We ran PBEsol on vanadium on the molybdenum site in MoCuAl$_4$ (P4/mmm) (1 out of 4) (remark: doubtful) and found that its total spin magnetic moment of the cell is 0.310 μB.
When As$_\text{P}^{0}$ (next to 1 Al and 3 Ga) in ordered Ga$_{0.625}$Al$_{0.375}$P$_{0.25}$As$_{0.75}$ (Pm) (periodic cell with 32 atoms) is calculated with r²SCAN0, the calculated largest energy gap near the Fermi level is 2.790 eV and the calculated E$_{gap}$ (HOMO-LUMO) is 2.790 eV.